Simulation summary

compound  symmetry  case  method  remark  computed Eg [eV]  observed
monoclinic Si3C5  Cm  -  HSE06@PBE  doubtful: the step to a band edge, which was taken from another method's bands, may not hold here  0.98  -
zinc-blende ZnS(110) surface  F-43m  9.6-Å-thick slab  RPBE  -  2.48  bulk ZnS (sphalerite, F-43m): band gap 3.6 eV